Simulation summary

crystal & space group & case & theory & calculated band gap [eV] & experimental value \\
\hline
ScNi6AsP3 & P-6m2 & -1.2% uniaxial strain along [0001] & r2SCAN & 0.00 & - \\
SnWO5 & I4mm & at 12 GPa & HSE06@PBE & 3.64 & - \\
ordered W0.375Mo0.625N & Cm & +3% biaxial strain in the (001) plane & r2SCAN & 0.00 & - \\
CuPt-ordered In0.5Ga0.5P & - & -3.6% biaxial strain in the (10-10) plane & GLLB-SC & 1.14 & unstrained In0.5Ga0.5P (CuPt-ordered, R3m): band gap 1.85 eV (298 K, ordered alloy, smallest gap observed) \\
ordered Sc0.5Al0.5BN2 & P3m1 & - & r2SCAN+rVV10 & 1.99 & - \\
GaIn5N6 & P3m1 & +2.4% uniaxial strain along [0001] & HSE06 & 0.74 & - \\
K2Na2OI2 & I4/mmm & +5.4% shear strain between [100] and [001] & HSE06 & 2.67 & - \\
1T-SnS2 & - & - & GW (G0W0@PBE) & 2.07 & band gap 2.2 eV (2H, indirect) \\
w-BN & - & +1.6% biaxial strain in the (10-10) plane & PBEsol & 4.90 & unstrained BN (phase not stated): band gap 5.9 eV (298 K) \\
MnBi2Se4 & - & free-standing 2D crystal & RPBE & 0.61 & - \\
Rb3Cl2Br & P-6m2 & -2.4% uniaxial strain along [0001] & HSE06@PBE & 5.45 & - \\
YInN2 & R-3m & at 4.5 GPa & PBEsol & 1.83 & - \\
Ga5AlN6 & R3 & +1% uniaxial strain along [0001], other dimensions held & HSE06@PBE & 3.44 & - \\
ordered In0.5Ga0.25Al0.25N & I-4 & -1.5% biaxial strain in the (001) plane & GLLB-SC & 2.11 & - \\
YAlO3 & R-3c & - & PBE0@PBE & 7.78 & - \\
Mg4ZnCdO6 & Pm & -1% biaxial strain in the (001) plane & r2SCAN & 3.25 & - \\